With rev-vdW-DF2, we obtain for the band of the Si-O stretch of OH bonded to Si (the lower in wavenumber of 2 such; one mode per cell) at the reacting site after the step Zn-O-H* + HfCl4 → Zn-O-HfCl3* + HCl (earlier: ZnMe2 binds at O-H and loses Me as CH4, then H2O replaces the grafted group's Me with OH, releasing CH4) on (101)-oriented alpha-cristobalite SiO₂ with 4.9 Q3 Si-OH surface sites per nm² (in-plane cell area of 1.6 nm²) (remark: the product may have lower forms) a mean bond length ⟨r⟩ of the stretching bonds of 1.657 Å.